First-principles data

ωB97M-V//ωB97X-D3(BJ) run on gas-phase dissociative ionization e⁻ + Al(tBu)2 → Al(tBu)⁺ + tBu + 2 e⁻ (remark: not checked against measurements) finished: thermodynamic threshold (T = 0 K) = 8.14 eV
PBE0-D3(BJ)//ωB97X-D3(BJ) run on the gas-phase dissociative ionization e⁻ + Mo(NtBu)H2 → Mo(NtBu)H⁺ + H + 2 e⁻ (remark: not checked against measurements) finished: thermodynamic threshold (T = 0 K) = 9.16 eV
PBE0-D3(BJ)//ωB97X-D3(BJ) run on dissociative electron capture by gaseous WO₂Cl₂ to give WO₂Cl + Cl⁻ (remark: not checked against measurements) finished: thermodynamic threshold (T = 0 K) = 1.10 eV
PBE0-D3(BJ)//ωB97X-D3(BJ) run on gas-phase dissociative ionization e⁻ + Ge(NMe2)4 → Ge(NMe2)3⁺ + NMe2 + 2 e⁻ (remark: not checked against measurements) finished: thermodynamic threshold (T = 0 K) = 8.55 eV
r2SCAN-D4//ωB97X-D3(BJ) run on the gas-phase dissociative electron attachment e⁻ + BMeF2 → BF2 + CH3⁻ (remark: not checked against measurements) finished: thermodynamic threshold (T = 0 K) = 4.48 eV
PBE0-D3(BJ)//ωB97X-D3(BJ) run on electron-induced breakup of a free CH₃OO molecule into structurally rearranged OCH₃⁺, a neutral oxygen atom and 2 outgoing electrons, parent molecule: methylperoxyl radical (remark: not checked against measurements) finished: thermodynamic threshold (T = 0 K) = 9.96 eV
CCSD(T)//ωB97X-D3(BJ) run on gas-phase electron–MgF₂ collision process yielding the MgF⁺ fragment ion, a neutral F atom and 2 free electrons (remark: not checked against measurements) finished: thermodynamic threshold (T = 0 K) = 13.84 eV
PBE0-D3(BJ)//ωB97X-D3(BJ) run on dissociative electron ionisation of an isolated OsCl molecule (products: Os, Cl⁺, 2 e⁻) (remark: not checked against measurements; includes a large, rough spin-orbit shift) finished: thermodynamic threshold (T = 0 K) = 16.70 eV